| crystal | space group | case | theory | remark | result |
|---|---|---|---|---|---|
| MgZnO2 | P3m1, trigonal | - | r²SCAN | - | volume 11.8 Å³ per atom |
| GaAl4P5 | I-4, tetragonal | (100) surface plane, 4.4 Å film | r²SCAN | doubtful: it includes the strain energy of another functional's geometry | surface energy 1.28 J/m² |
| TiMoSi4 | F222, orthorhombic | W_{Mo}, 1 in 6 | GGA-PBEsol | - | density of states within about 0.4 eV of the Fermi level 0.368 states/eV per atom |
| CuAs2 | Pnnm, orthorhombic | (100) surface plane, 7.1 Å film | GGA-PBE | - | mean distance to the nearest neighbour 2.398 Å; distance between the film's outermost nuclei 6.604 Å; shortest distance between two atoms 2.328 Å |
| MoReS4 | Pmma, orthorhombic | two-dimensional crystal, 2 layers | GGA-PBE | - | density of states within about 0.2 eV of the Fermi level 0.471 states/eV per atom |
| Zn6SSe5 | Cm, monoclinic | (010) surface plane, 18.1 Å film | HSE06@PBE | - | electron affinity 3.89 eV |
| SnSi5N8 | R-3m, rhombohedral | Vac_{N}[0] (next to 4 Si), 28-atom cell, from the pure elements | MACE-MPA-0 (machine-learned potential) | - | formation energy 4.67 eV |
| PtCu2 | Immm, orthorhombic | (001) surface plane, 11.9 Å film | r²SCAN | - | computed band gap 0.00 eV |
| zirconium titanate | C2/m, monoclinic | (100) surface plane, 10.1 Å film | HSE | - | ionization potential 6.95 eV |
| RuNi2Si6 | P-3m1, trigonal | - | PET-OMat-S (machine-learned potential) | - | shear modulus (Hill average) 31.46 GPa; Young's modulus (Hill average) 88.30 GPa; elastic constant C11 187.5 GPa; elastic constant C12 130.3 GPa; elastic constant C13 126.3 GPa; elastic constant C33 232.8 GPa |
| H3OF | Pnma, orthorhombic | two-dimensional crystal, 1 layer | PBEsol+D3(BJ) | doubtful: it includes the strain energy of another functional's geometry | formation energy -1.42 eV per atom |
| Ga3AsSb2 | Imm2, orthorhombic | - | GGA-PBEsol | - | lattice constant a 4.222 Å; lattice constant b 12.68 Å; lattice constant c 5.973 Å |
| WMo2 | P-3m1, trigonal | Nb_{W}, under +1.2% of biaxial strain in the (0001) plane ({111} on the underlying cubic axes), 25% Nb | vdW-DF-cx | - | density of states within about 0.4 eV of the Fermi level 0.568 states/eV per atom |
| MoSTe | P-3m1, trigonal | Te_{Mo}[0], under +3% of biaxial strain in the (0001) plane (on the ordered crystal's own axes), 24-atom cell | rev-vdW-DF2 | doubtful | net spin moment of the cell 0.243 μB; largest spin moment on one atom 0.027 μB |
| titanium orthosilicate | C2/m, monoclinic | (100) surface plane, 13.3 Å film | MACE-MPA-0 (machine-learned potential) | - | surface energy 0.83 J/m² |
| wurtzite SiGe | P63mc | (11-20) surface, 7.9 Å film, hydrogen-capped | GGA-PBEsol | - | computed smallest direct gap 1.991 eV |